Computed values

At the HSE06 level, Bi(NS$_{2}$)$_{8}$(AsF$_{6}$)$_{7}$F$_{6}$ in #12 shows a calculated E$_{g}$^SOC of 2.83 eV.
According to HSEsol, Rb$_{24}$MgCd$_{7}$I$_{40}$ in #119 has a calculated E$_{g}$^SOC of 3.50 eV, a density of 4.21 g cm⁻³ and an E$_{hull}$ (compound itself excluded from the hull) of 16 meV atom⁻¹.
At the HSEsol level, Ba16Ti7GeSe32 in Cm shows a calculated E$_{g}$^SOC of 2.68 eV, a density of 5.02 g cm⁻³ and an E$_{hull}$ (compound itself excluded from the hull) of 0 meV atom⁻¹.
According to r2SCANh, TlGa$_{7}$Al$_{24}$N$_{32}$ in #8 has a calculated E$_{g}$^SOC of 4.28 eV, a density of 4.32 g cm⁻³ and an E$_{hull}$ (compound itself excluded from the hull) of 48 meV atom⁻¹.
At the HSE06 level, BaCa7Sn16O40 in Fmm2 shows a calculated E$_{g}$^SOC of 2.87 eV, a density of 5.33 g cm⁻³ and an E$_{hull}$ (compound itself excluded from the hull) of 111 meV atom⁻¹.
According to r2SCANh, SrCa$_{7}$Zn$_{8}$O$_{16}$ in #8 has a calculated E$_{g}$^SOC of 3.58 eV, a density of 4.94 g cm⁻³ and an E$_{hull}$ (compound itself excluded from the hull) of 40 meV atom⁻¹.
At the r2SCAN+U+rVV10 level, Ba$_{16}$CaMn$_{7}$I$_{48}$ in #2 shows a calculated E$_{g}$^SOC of 3.32 eV.
According to r2SCANh, Zn$_{15}$PbSi$_{16}$As$_{16}$P$_{16}$ in #5 has a calculated E$_{g}$^SOC of 0.93 eV, a density of 4.24 g cm⁻³ and an E$_{hull}$ (compound itself excluded from the hull) of 37 meV atom⁻¹.
According to r2SCANh, Zn$_{8}$WTe$_{7}$O$_{32}$ in #5 has a calculated E$_{g}$^SOC of 2.85 eV, a density of 6.63 g cm⁻³ and an E$_{hull}$ (compound itself excluded from the hull) of 3 meV atom⁻¹.
At the HSE06 level, Ca$_{18}$Ga$_{18}$TeSe$_{17}$S$_{27}$ in #156 shows a calculated E$_{g}$^SOC of 1.87 eV.
According to HSE06, Ga$_{7}$AlP$_{8}$ in #216 has a calculated E$_{g}$^SOC of 2.23 eV.
According to r2SCANh, HfSn$_{7}$O$_{8}$(SO$_{4}$)$_{8}$ in #2 has a calculated E$_{g}$^SOC of 4.77 eV, a density of 4.27 g cm⁻³ and an E$_{hull}$ (compound itself excluded from the hull) of 34 meV atom⁻¹.